Relaxed structures from a DFT study of these cases:
- MoO2Cl2 adsorbed on a full inhibitor layer of octylphosphonic acid (bound by OctPO3H2 → PC8H18O3* + ½ H2; 5.0 per nm²) on bare TiN(100)
- the reaction [C8H17O3P]H* + MoO2Cl2 → [C8H17O3P]MoOCl2(OH)* at a full inhibitor layer of octylphosphonic acid (bound by OctPO3H2 → PC8H18O3* + ½ H2; 5.0 per nm²) on bare TiN(100)
- the reaction MoO2Cl2 → MoO2Cl* + Cl* at a full inhibitor layer of octylphosphonic acid (bound by OctPO3H2 → PC8H18O3* + ½ H2; 5.0 per nm²) on bare TiN(100)
- MoO2Cl2 adsorbed on a full inhibitor layer of octylphosphonic acid (bound by OctPO3H2 → PC8H18O3* + ½ H2; 5.0 per nm²), less one molecule per cell, on bare TiN(100)
- the reaction [C8H17O3P]H* + MoO2Cl2 → [C8H17O3P]MoOCl2(OH)* at a full inhibitor layer of octylphosphonic acid (bound by OctPO3H2 → PC8H18O3* + ½ H2; 5.0 per nm²), less one molecule per cell, on bare TiN(100)
- the reaction MoO2Cl2 → MoO2Cl* + Cl* at a full inhibitor layer of octylphosphonic acid (bound by OctPO3H2 → PC8H18O3* + ½ H2; 5.0 per nm²), less one molecule per cell, on bare TiN(100)

They can include metastable forms and reference structures, such as a clean host or a free molecule. Learned potentials proposed many of the starting structures, and made any amorphous part.

A slab (C72Cl2H162MoN80O29P9Ti80), relaxed in r2SCAN+rVV10 with the first 80 atoms held:
435
Lattice="13.3585 0 0 0 13.3585 0 0 0 37.5" pbc="T T F"
N 0 0 6
N 6.679 0 6
Ti 4.676 0.668 6
Ti 11.355 0.668 6
N 2.672 1.336 6
N 9.351 1.336 6
Ti 0.668 2.004 6
Ti 7.347 2.004 6
N 5.343 2.672 6
N 12.023 2.672 6
Ti 3.34 3.34 6
Ti 10.019 3.34 6
N 1.336 4.008 6
N 8.015 4.008 6
Ti 6.011 4.676 6
Ti 12.691 4.676 6
N 4.008 5.343 6
N 10.687 5.343 6
Ti 2.004 6.011 6
Ti 8.683 6.011 6
N 0 6.679 6
N 6.679 6.679 6
Ti 4.676 7.347 6
Ti 11.355 7.347 6
N 2.672 8.015 6
N 9.351 8.015 6
Ti 0.668 8.683 6
Ti 7.347 8.683 6
N 5.343 9.351 6
N 12.023 9.351 6
Ti 3.34 10.019 6
Ti 10.019 10.019 6
N 1.336 10.687 6
N 8.015 10.687 6
Ti 6.011 11.355 6
Ti 12.691 11.355 6
N 4.008 12.023 6
N 10.687 12.023 6
Ti 2.004 12.691 6
Ti 8.683 12.691 6
Ti 0 0 8.112
Ti 6.679 0 8.112
N 4.676 0.668 8.112
N 11.355 0.668 8.112
Ti 2.672 1.336 8.112
Ti 9.351 1.336 8.112
N 0.668 2.004 8.112
N 7.347 2.004 8.112
Ti 5.343 2.672 8.112
Ti 12.023 2.672 8.112
N 3.34 3.34 8.112
N 10.019 3.34 8.112
Ti 1.336 4.008 8.112
Ti 8.015 4.008 8.112
N 6.011 4.676 8.112
N 12.691 4.676 8.112
Ti 4.008 5.343 8.112
Ti 10.687 5.343 8.112
N 2.004 6.011 8.112
N 8.683 6.011 8.112
Ti 0 6.679 8.112
Ti 6.679 6.679 8.112
N 4.676 7.347 8.112
N 11.355 7.347 8.112
Ti 2.672 8.015 8.112
Ti 9.351 8.015 8.112
N 0.668 8.683 8.112
N 7.347 8.683 8.112
Ti 5.343 9.351 8.112
Ti 12.023 9.351 8.112
N 3.34 10.019 8.112
N 10.019 10.019 8.112
Ti 1.336 10.687 8.112
Ti 8.015 10.687 8.112
N 6.011 11.355 8.112
N 12.691 11.355 8.112
Ti 4.008 12.023 8.112
Ti 10.687 12.023 8.112
N 2.004 12.691 8.112
N 8.683 12.691 8.112
Ti 4.674 0.677 10.23
Ti 11.357 0.661 10.225
Ti 0.664 2.006 10.231
Ti 7.353 2 10.218
Ti 3.338 3.338 10.219
Ti 10.022 3.339 10.227
N 8.017 4.006 10.247
Ti 6.007 4.658 10.217
Ti 12.687 4.677 10.233
N 4.006 5.345 10.245
Ti 1.996 6.015 10.232
Ti 8.711 6 10.211
N 6.682 6.679 10.233
Ti 4.657 7.358 10.211
Ti 11.354 7.352 10.237
Ti 0.67 8.681 10.235
Ti 7.352 8.706 10.206
Ti 3.335 10.025 10.227
Ti 10.024 10.013 10.227
Ti 6.007 11.354 10.215
Ti 12.686 11.352 10.236
Ti 2.003 12.684 10.226
Ti 8.682 12.689 10.229
N 6.677 0 10.258
N 2.668 1.334 10.256
N 9.353 1.333 10.257
N 5.345 2.669 10.254
N 12.022 2.67 10.26
N 1.334 4.01 10.259
N 10.696 5.342 10.262
N 13.355 6.68 10.268
N 2.667 8.018 10.258
N 9.349 8.013 10.252
N 12.024 9.349 10.267
N 5.341 9.353 10.251
N 1.331 10.685 10.265
N 8.018 10.693 10.252
N 4.007 12.027 10.259
N 10.684 12.019 10.264
N 0 13.356 10.259
Ti 6.686 6.681 12.21
N 11.363 0.646 12.286
N 4.668 0.693 12.306
N 0.658 2.019 12.306
N 7.357 1.99 12.276
N 3.352 3.329 12.279
N 10.015 3.352 12.3
N 6.014 4.707 12.294
N 12.703 4.664 12.307
Ti 4.01 5.349 12.334
N 1.996 6.033 12.309
N 8.679 5.99 12.279
N 4.7 7.331 12.274
N 11.337 7.357 12.322
N 0.678 8.668 12.302
N 7.328 8.688 12.275
N 3.334 10.039 12.296
N 10.021 9.996 12.293
N 6.019 11.343 12.272
N 12.679 11.363 12.319
N 2.013 12.675 12.286
N 8.673 12.708 12.299
Ti 6.677 0.009 12.368
Ti 2.671 1.343 12.358
Ti 9.346 1.328 12.384
Ti 5.348 2.684 12.384
Ti 12.022 2.67 12.369
Ti 1.331 4.009 12.378
Ti 8.03 4.021 12.358
Ti 10.689 5.342 12.394
Ti 13.347 6.686 12.377
Ti 2.681 8.012 12.392
Ti 9.337 8.003 12.358
Ti 12.012 9.341 12.407
Ti 5.367 9.352 12.39
Ti 1.328 10.685 12.382
Ti 8.002 10.677 12.383
Ti 4.004 12.019 12.388
Ti 10.68 12.018 12.381
Ti 13.353 13.351 12.383
O 9.555 1.379 14.349
O 5.577 2.85 14.343
O 2.957 8.085 14.345
O 8.16 10.783 14.33
O 0.208 0.049 14.358
O 2.457 1.239 14.426
O 11.82 2.528 14.442
O 7.907 3.914 14.388
O 1.565 4.096 14.357
O 3.832 5.253 14.396
O 10.917 5.361 14.406
O 5.228 9.256 14.36
O 12.241 9.386 14.391
O 4.221 12.119 14.356
O 6.482 13.284 14.435
O 13.093 6.643 14.54
O 1.144 10.575 14.466
O 10.459 11.886 14.456
Cl 8.789 7.775 14.718
H 5.141 5.155 15.137
P 1.221 0.781 15.225
H 3.768 1.084 15.229
P 10.58 2.068 15.239
P 6.614 3.611 15.162
P 2.597 4.821 15.203
P 4.026 8.79 15.178
P 9.193 11.451 15.227
P 5.224 12.87 15.224
H 13.125 2.342 15.283
H 9.271 3.757 15.348
P 11.938 6.004 15.318
H 1.161 6.417 15.29
P 13.269 10.105 15.257
H 2.573 10.349 15.316
H 7.806 13.073 15.307
H 11.812 11.665 15.355
O 6.013 4.985 15.619
H 10.305 7.433 15.64
O 4.515 0.771 15.825
O 1.922 6.079 15.844
O 0.513 2.015 15.876
O 9.904 3.283 15.948
O 3.309 9.996 15.887
O 12.536 11.314 15.949
O 8.506 12.684 15.909
H 13.335 4.307 16.145
H 5.262 7.021 16.081
H 3.794 3.084 16.247
O 11.11 7.099 16.204
H 1.129 8.354 16.228
H 11.769 0.303 16.279
H 10.531 9.863 16.316
H 2.446 12.438 16.323
H 7.68 1.914 16.377
H 6.361 11.168 16.419
C 4.617 7.784 16.519
H 8.836 9.586 16.52
C 11.031 1.03 16.627
C 6.958 2.69 16.649
C 3.084 3.832 16.611
C 12.575 4.936 16.608
C 0.422 9.081 16.636
C 9.598 10.362 16.581
C 1.682 13.151 16.645
C 5.63 11.934 16.691
H 10.112 0.478 16.836
H 6.023 2.175 16.886
H 2.175 3.291 16.89
H 11.731 4.307 16.885
H 3.742 7.28 16.936
H 12.882 8.529 16.929
H 4.702 11.406 16.923
H 0.779 12.575 16.863
H 6.302 8.956 17.197
H 8.309 4.119 17.558
H 4.573 5.089 17.558
H 0.713 6.138 17.624
C 5.385 8.525 17.613
H 1.869 10.405 17.562
H 3.048 1.1 17.701
H 12.454 2.241 17.715
H 7.048 13.216 17.71
C 7.451 3.51 17.836
C 3.645 4.579 17.824
C 2.123 0.554 17.897
C 11.506 1.734 17.899
C 13.142 5.622 17.856
O 8.881 7.775 17.894
C 1.031 9.776 17.858
C 6.079 12.751 17.905
O 10.086 5.212 18.033
H 4.78 9.353 17.998
C 9.642 10.927 18.009
H 9.642 12.02 18.019
H 5.367 0.204 18.086
H 6.664 4.203 18.15
H 2.937 5.353 18.139
H 1.361 1.295 18.161
H 10.783 2.503 18.189
H 12.479 6.445 18.203
H 0.29 10.431 18.322
H 6.4 6.793 18.378
Mo 10.242 6.876 18.361
H 2.178 8.031 18.393
H 8.728 10.622 18.525
H 11.736 10.961 18.461
H 8.545 1.845 18.644
H 11.038 9.367 18.553
H 4.578 2.827 18.663
H 0.641 3.837 18.68
H 12.347 13.284 18.723
C 5.738 7.582 18.755
C 10.842 10.43 18.8
H 3.026 12.169 18.777
C 1.518 8.758 18.886
H 6.751 10.978 18.917
C 11.689 0.745 19.045
C 7.835 2.606 19
C 3.905 3.631 18.99
C 13.354 4.661 19.015
H 4.822 7.087 19.101
C 2.334 12.967 19.074
C 6.183 11.883 19.152
H 10.722 0.281 19.285
H 6.951 2.049 19.337
H 2.967 3.14 19.276
H 12.396 4.207 19.29
H 0.662 8.184 19.262
H 1.386 12.466 19.314
H 5.184 11.536 19.446
H 7.325 8.761 19.597
H 3.158 9.897 19.689
H 9.38 3.835 19.846
H 5.458 4.792 19.925
C 6.398 8.282 19.933
H 1.586 5.771 19.953
H 7.828 12.971 20.001
H 3.853 0.745 20.082
H 13.247 1.822 20.059
C 2.256 9.392 20.059
C 8.45 3.355 20.173
C 4.509 4.323 20.206
C 0.618 5.336 20.23
C 2.877 0.302 20.315
C 12.264 1.396 20.296
H 5.742 9.086 20.292
C 10.686 10.557 20.305
C 6.845 12.598 20.321
H 7.783 4.173 20.475
H 3.851 5.143 20.523
H 13.342 6.177 20.539
H 1.629 10.176 20.5
H 6.261 0.129 20.593
H 2.222 1.143 20.582
H 11.631 2.244 20.587
Cl 10.494 6.981 20.64
H 9.849 9.927 20.632
H 10.412 11.589 20.561
H 7.372 6.536 20.722
H 3.28 7.612 20.72
H 12.277 9.17 20.704
H 12.756 10.853 20.798
H 9.343 1.607 21.057
H 5.367 2.541 21.051
H 1.418 3.538 21.1
C 6.708 7.334 21.082
C 2.637 8.395 21.145
C 11.948 10.156 21.054
H 7.579 10.809 21.248
H 3.618 11.857 21.223
H 12.998 12.931 21.166
C 8.725 2.46 21.372
C 4.737 3.38 21.379
C 0.802 4.393 21.41
H 5.782 6.839 21.401
C 12.402 0.441 21.473
H 1.731 7.886 21.494
C 7.024 11.708 21.541
C 3.018 12.729 21.512
H 11.411 0.048 21.741
H 7.782 2.027 21.729
H 3.781 2.936 21.681
H 13.187 3.976 21.694
H 2.03 12.335 21.786
H 6.042 11.354 21.886
H 8.288 8.493 21.965
H 4.278 9.496 22.009
H 10.378 3.585 22.173
H 6.362 4.46 22.287
H 2.412 5.48 22.337
C 7.351 8.016 22.28
C 3.338 9.034 22.338
H 8.722 12.76 22.336
H 0.692 1.424 22.442
H 4.648 0.412 22.451
C 9.414 3.185 22.519
C 5.389 4.049 22.581
C 1.442 5.055 22.622
H 6.701 8.827 22.633
C 11.773 10.112 22.564
C 3.657 0.03 22.727
C 13.043 1.073 22.699
H 2.719 9.852 22.723
C 7.752 12.388 22.691
H 8.817 4.061 22.803
H 10.964 9.413 22.812
H 4.782 4.91 22.892
H 0.823 5.904 22.942
H 13.341 8.697 22.946
H 11.449 11.097 22.927
H 3.069 0.91 23.02
H 12.479 1.969 22.987
H 0.501 10.368 22.994
H 7.191 13.278 23.011
H 8.256 6.234 23.052
H 4.254 7.239 23.086
C 13.044 9.695 23.29
H 6.15 2.236 23.444
C 7.637 7.058 23.428
H 10.206 1.419 23.451
H 2.239 3.248 23.461
C 3.623 8.051 23.466
H 8.522 10.581 23.547
H 4.361 11.564 23.608
H 0.306 12.578 23.585
C 9.634 2.308 23.743
C 5.573 3.112 23.767
C 1.634 4.101 23.793
H 6.696 6.605 23.76
H 2.682 7.583 23.775
C 13.129 0.127 23.889
C 7.975 11.468 23.883
C 3.797 12.45 23.918
H 8.665 1.935 24.096
H 4.596 2.727 24.08
H 0.663 3.684 24.082
H 7.004 11.107 24.246
H 2.803 12.087 24.211
H 12.117 13.16 24.162
H 9.293 8.147 24.306
H 5.237 9.169 24.393
H 11.324 3.403 24.547
C 8.333 7.719 24.609
H 7.258 4.14 24.665
H 3.274 5.159 24.739
C 4.29 8.697 24.672
H 9.714 12.482 24.683
H 5.486 0.083 24.847
C 12.901 9.699 24.805
H 1.469 1.066 24.854
C 10.348 3.034 24.873
C 6.269 3.771 24.949
C 2.293 4.754 25
H 7.727 8.531 25.019
C 8.734 12.135 25.021
C 0.454 0.744 25.101
H 12.114 9.011 25.124
H 3.652 9.473 25.103
C 4.483 13.096 25.113
H 9.769 3.9 25.208
H 12.633 10.695 25.168
H 5.694 4.625 25.317
H 0.469 9.4 25.299
H 1.687 5.58 25.379
H 8.525 7.006 25.413
H 8.192 13.006 25.401
H 3.922 0.605 25.471
H 13.266 1.622 25.454
H 4.503 7.965 25.454
H 10.507 2.384 25.736
H 6.398 3.074 25.78
H 2.433 4.041 25.816
H 0.521 0.036 25.929
H 8.893 11.45 25.855
H 4.582 12.396 25.945

A slab (C72Cl2H162MoN80O29P9Ti80), relaxed in r2SCAN+rVV10 with the first 80 atoms held:
435
Lattice="13.3585 0 0 0 13.3585 0 0 0 37.5" pbc="T T F"
N 0 0 6
N 6.679 0 6
Ti 4.676 0.668 6
Ti 11.355 0.668 6
N 2.672 1.336 6
N 9.351 1.336 6
Ti 0.668 2.004 6
Ti 7.347 2.004 6
N 5.343 2.672 6
N 12.023 2.672 6
Ti 3.34 3.34 6
Ti 10.019 3.34 6
N 1.336 4.008 6
N 8.015 4.008 6
Ti 6.011 4.676 6
Ti 12.691 4.676 6
N 4.008 5.343 6
N 10.687 5.343 6
Ti 2.004 6.011 6
Ti 8.683 6.011 6
N 0 6.679 6
N 6.679 6.679 6
Ti 4.676 7.347 6
Ti 11.355 7.347 6
N 2.672 8.015 6
N 9.351 8.015 6
Ti 0.668 8.683 6
Ti 7.347 8.683 6
N 5.343 9.351 6
N 12.023 9.351 6
Ti 3.34 10.019 6
Ti 10.019 10.019 6
N 1.336 10.687 6
N 8.015 10.687 6
Ti 6.011 11.355 6
Ti 12.691 11.355 6
N 4.008 12.023 6
N 10.687 12.023 6
Ti 2.004 12.691 6
Ti 8.683 12.691 6
Ti 0 0 8.112
Ti 6.679 0 8.112
N 4.676 0.668 8.112
N 11.355 0.668 8.112
Ti 2.672 1.336 8.112
Ti 9.351 1.336 8.112
N 0.668 2.004 8.112
N 7.347 2.004 8.112
Ti 5.343 2.672 8.112
Ti 12.023 2.672 8.112
N 3.34 3.34 8.112
N 10.019 3.34 8.112
Ti 1.336 4.008 8.112
Ti 8.015 4.008 8.112
N 6.011 4.676 8.112
N 12.691 4.676 8.112
Ti 4.008 5.343 8.112
Ti 10.687 5.343 8.112
N 2.004 6.011 8.112
N 8.683 6.011 8.112
Ti 0 6.679 8.112
Ti 6.679 6.679 8.112
N 4.676 7.347 8.112
N 11.355 7.347 8.112
Ti 2.672 8.015 8.112
Ti 9.351 8.015 8.112
N 0.668 8.683 8.112
N 7.347 8.683 8.112
Ti 5.343 9.351 8.112
Ti 12.023 9.351 8.112
N 3.34 10.019 8.112
N 10.019 10.019 8.112
Ti 1.336 10.687 8.112
Ti 8.015 10.687 8.112
N 6.011 11.355 8.112
N 12.691 11.355 8.112
Ti 4.008 12.023 8.112
Ti 10.687 12.023 8.112
N 2.004 12.691 8.112
N 8.683 12.691 8.112
Ti 4.673 0.678 10.23
Ti 11.357 0.661 10.225
Ti 0.665 2.005 10.227
Ti 7.356 1.999 10.218
N 5.345 2.67 10.248
Ti 3.335 3.336 10.219
Ti 10.02 3.34 10.226
N 8.017 4.006 10.247
Ti 6.006 4.661 10.223
Ti 12.687 4.677 10.231
N 4.005 5.344 10.247
Ti 1.997 6.017 10.231
Ti 8.71 5.999 10.211
N 6.681 6.679 10.234
Ti 4.657 7.357 10.211
Ti 11.354 7.352 10.236
Ti 0.67 8.68 10.234
Ti 7.351 8.705 10.206
Ti 3.335 10.026 10.228
Ti 10.025 10.012 10.226
Ti 6.006 11.353 10.214
Ti 12.686 11.353 10.235
Ti 2.005 12.688 10.226
Ti 8.683 12.688 10.227
N 6.678 0 10.257
N 2.669 1.335 10.261
N 9.354 1.333 10.257
N 12.022 2.67 10.26
N 1.333 4.01 10.257
N 10.695 5.342 10.262
N 13.355 6.68 10.268
N 2.667 8.019 10.259
N 9.349 8.012 10.254
N 12.024 9.349 10.268
N 5.34 9.353 10.251
N 1.332 10.686 10.265
N 8.018 10.692 10.252
N 4.008 12.027 10.261
N 10.685 12.019 10.264
N 0 13.356 10.261
Ti 6.684 6.679 12.214
N 11.364 0.646 12.287
N 4.671 0.695 12.304
N 0.653 2.021 12.292
N 7.357 1.991 12.281
Ti 5.353 2.69 12.347
N 3.35 3.329 12.279
N 10.015 3.352 12.3
N 6.012 4.702 12.308
N 12.701 4.664 12.303
Ti 4.007 5.348 12.336
N 1.996 6.034 12.309
N 8.679 5.989 12.277
N 4.699 7.33 12.274
N 11.336 7.358 12.321
N 0.679 8.669 12.301
N 7.327 8.688 12.271
N 3.335 10.042 12.299
N 10.022 9.994 12.292
N 6.018 11.342 12.273
N 12.68 11.364 12.317
N 2.015 12.675 12.281
N 8.675 12.706 12.298
Ti 6.685 0.004 12.361
Ti 2.677 1.347 12.399
Ti 9.346 1.33 12.385
Ti 12.019 2.671 12.371
Ti 1.329 4.01 12.375
Ti 8.027 4.02 12.354
Ti 10.688 5.342 12.398
Ti 13.348 6.686 12.378
Ti 2.681 8.012 12.393
Ti 9.335 8.003 12.363
Ti 12.012 9.341 12.409
Ti 5.367 9.354 12.391
Ti 1.33 10.685 12.38
Ti 8.003 10.674 12.382
Ti 4.006 12.026 12.393
Ti 10.68 12.018 12.38
Ti 13.352 13.351 12.396
O 2.96 8.086 14.343
O 8.167 10.766 14.331
O 0.213 0.048 14.357
O 2.441 1.263 14.366
O 9.554 1.383 14.352
O 11.822 2.532 14.436
O 5.571 2.829 14.393
O 7.895 3.917 14.392
O 1.547 4.102 14.355
O 3.82 5.24 14.405
O 10.919 5.363 14.4
O 5.237 9.247 14.36
O 12.247 9.393 14.392
O 4.223 12.159 14.364
O 6.518 13.254 14.419
O 13.096 6.64 14.525
O 1.148 10.58 14.462
O 10.462 11.879 14.454
Cl 8.769 7.77 14.711
H 5.113 5.162 15.126
P 1.255 0.788 15.199
H 4.86 1.638 15.192
P 10.584 2.074 15.236
P 6.618 3.639 15.185
P 2.573 4.827 15.207
P 4.027 8.797 15.175
P 9.205 11.424 15.227
P 5.248 12.893 15.216
H 13.154 2.341 15.29
H 9.291 3.778 15.347
P 11.934 6.018 15.315
H 1.14 6.426 15.276
P 13.274 10.112 15.258
H 2.57 10.358 15.291
H 7.837 13.053 15.323
H 11.824 11.677 15.358
O 5.999 5.012 15.601
H 10.316 7.444 15.637
O 4.665 0.867 15.796
O 1.907 6.096 15.832
O 0.532 2.003 15.88
O 9.91 3.291 15.947
O 3.315 10.018 15.859
O 8.52 12.648 15.932
O 12.544 11.321 15.954
H 5.234 7.025 16.117
H 13.325 4.315 16.152
O 11.123 7.118 16.184
H 1.114 8.348 16.234
H 11.755 0.301 16.278
H 3.685 3.05 16.288
H 10.549 9.815 16.278
H 2.51 12.453 16.265
H 7.684 1.963 16.427
H 6.277 11.153 16.43
C 4.593 7.803 16.535
C 11.028 1.038 16.625
C 3.027 3.85 16.634
C 12.568 4.953 16.609
C 0.427 9.093 16.641
H 8.857 9.579 16.587
C 9.639 10.338 16.575
C 1.744 13.153 16.605
C 6.972 2.752 16.691
C 5.584 11.955 16.7
H 10.099 0.501 16.834
H 0.85 12.566 16.834
H 2.095 3.359 16.928
H 11.72 4.328 16.885
H 3.705 7.317 16.947
H 12.879 8.562 16.949
H 4.636 11.465 16.936
H 6.044 2.248 16.971
H 6.291 8.949 17.226
H 4.56 5.088 17.544
H 1.937 10.361 17.544
H 8.355 4.172 17.572
H 0.7 6.155 17.635
C 5.355 8.549 17.631
H 3.129 1.08 17.655
H 12.478 2.21 17.718
H 7.043 13.22 17.684
C 3.628 4.596 17.828
C 1.063 9.789 17.849
C 2.193 0.555 17.855
C 11.514 1.735 17.897
C 7.486 3.585 17.861
C 13.127 5.64 17.859
O 8.801 7.719 17.914
H 10.008 12.032 17.909
C 6.076 12.761 17.903
H 4.761 9.398 17.986
C 9.774 10.968 17.968
H 5.376 0.219 18.106
H 1.446 1.315 18.109
O 10.124 5.214 18.084
H 2.938 5.385 18.147
H 10.812 2.526 18.18
H 6.711 4.295 18.167
H 12.452 6.456 18.197
H 0.36 10.5 18.288
H 6.308 6.807 18.449
Mo 10.174 6.876 18.449
H 2.113 8.003 18.444
H 11.826 10.664 18.484
H 8.808 10.9 18.477
H 10.877 9.213 18.602
H 8.554 1.909 18.678
H 4.562 2.848 18.675
H 0.632 3.859 18.693
H 12.266 13.246 18.726
C 5.663 7.622 18.799
C 10.849 10.303 18.815
H 3.048 12.157 18.765
C 1.483 8.775 18.909
H 6.785 10.992 18.903
C 11.654 0.743 19.048
C 7.852 2.68 19.03
C 3.889 3.654 18.999
C 13.331 4.675 19.018
C 2.373 12.976 19.044
H 4.727 7.159 19.139
C 6.209 11.891 19.146
H 10.666 0.333 19.297
H 2.951 3.162 19.285
H 12.373 4.211 19.275
H 0.595 8.252 19.286
H 1.411 12.502 19.281
H 6.958 2.136 19.364
H 5.217 11.53 19.451
H 7.272 8.767 19.643
H 3.167 9.851 19.71
H 9.411 3.885 19.882
H 5.437 4.824 19.933
H 13.268 1.751 20.046
H 1.529 5.808 19.984
C 6.325 8.324 19.974
H 7.858 12.979 19.989
H 3.902 0.74 20.057
C 2.234 9.401 20.076
C 8.474 3.419 20.205
C 4.49 4.349 20.213
C 0.567 5.351 20.246
C 2.917 0.312 20.285
C 12.269 1.368 20.291
H 5.689 9.155 20.307
C 10.683 10.512 20.309
C 6.872 12.615 20.309
H 2.272 1.163 20.542
H 7.818 4.247 20.507
H 3.827 5.166 20.53
H 1.642 10.229 20.486
H 10.486 11.574 20.507
H 6.292 0.153 20.567
H 11.675 2.243 20.587
H 13.272 6.176 20.558
Cl 10.308 6.942 20.736
H 9.795 9.966 20.652
H 7.229 6.563 20.807
H 3.157 7.592 20.801
H 12.18 9.046 20.791
H 12.754 10.702 20.848
H 9.334 1.654 21.085
H 5.354 2.57 21.059
H 1.384 3.551 21.1
C 6.588 7.388 21.144
C 11.9 10.06 21.102
C 2.547 8.416 21.195
H 3.625 11.862 21.21
H 12.929 12.873 21.159
H 7.586 10.831 21.262
C 8.734 2.519 21.402
C 4.722 3.406 21.386
C 0.76 4.398 21.418
C 12.373 0.409 21.468
H 5.642 6.929 21.46
H 1.61 7.961 21.541
C 7.035 11.737 21.54
C 3.038 12.746 21.49
H 11.368 0.06 21.744
H 3.766 2.959 21.687
H 13.148 3.969 21.698
H 7.784 2.103 21.763
H 2.041 12.369 21.761
H 6.047 11.394 21.878
H 8.19 8.52 22.024
H 4.223 9.465 22.056
H 10.413 3.608 22.196
H 6.342 4.491 22.297
C 7.24 8.068 22.339
H 8.735 12.779 22.347
H 4.674 0.418 22.428
H 0.702 1.345 22.419
H 2.36 5.492 22.355
C 3.259 9.051 22.382
C 9.443 3.23 22.546
C 5.37 4.077 22.59
C 1.394 5.054 22.637
C 11.682 10.073 22.606
C 3.679 0.045 22.703
C 13.047 1.021 22.688
H 6.608 8.898 22.68
H 2.672 9.904 22.74
C 7.754 12.424 22.692
H 8.867 4.119 22.833
H 4.76 4.936 22.9
H 10.83 9.426 22.85
H 11.401 11.084 22.929
H 3.098 0.932 22.992
H 12.509 1.931 22.982
H 0.768 5.894 22.966
H 7.199 13.325 22.99
H 8.102 6.275 23.131
H 13.156 8.588 23.085
H 0.409 10.228 23.096
H 4.089 7.237 23.181
H 6.131 2.262 23.448
C 12.907 9.613 23.386
H 10.206 1.448 23.473
H 2.207 3.243 23.454
C 7.499 7.115 23.497
C 3.488 8.083 23.535
H 8.487 10.619 23.584
H 4.369 11.578 23.594
H 0.277 12.513 23.571
C 9.65 2.346 23.768
C 5.555 3.137 23.774
C 1.598 4.089 23.797
H 6.547 6.684 23.828
H 2.524 7.66 23.841
C 13.119 0.072 23.877
C 7.944 11.517 23.899
C 3.808 12.469 23.898
H 8.675 1.99 24.123
H 4.578 2.753 24.086
H 0.632 3.662 24.086
H 6.963 11.17 24.247
H 2.812 12.112 24.188
H 12.103 13.127 24.156
H 9.174 8.174 24.375
H 5.136 9.151 24.458
H 11.363 3.408 24.569
H 7.241 4.163 24.673
H 3.234 5.151 24.745
C 8.203 7.772 24.675
C 4.167 8.728 24.735
H 9.679 12.523 24.72
H 5.497 0.099 24.831
H 1.48 0.989 24.829
C 10.38 3.058 24.898
C 12.713 9.677 24.894
C 6.252 3.794 24.957
C 2.258 4.735 25.007
C 8.689 12.189 25.043
C 0.462 0.68 25.083
H 7.614 8.602 25.073
H 3.557 9.54 25.14
C 4.493 13.115 25.095
H 9.819 3.934 25.234
H 11.879 9.045 25.208
H 12.49 10.698 25.214
H 5.678 4.648 25.327
H 3.933 0.625 25.45
H 13.289 1.565 25.44
H 1.647 5.554 25.397
H 0.246 9.345 25.43
H 8.149 13.07 25.402
H 8.372 7.063 25.488
H 4.337 8.005 25.536
H 10.528 2.405 25.76
H 6.38 3.095 25.786
H 2.407 4.016 25.815
H 8.825 11.512 25.888
H 4.587 12.415 25.928
H 0.526 13.33 25.911
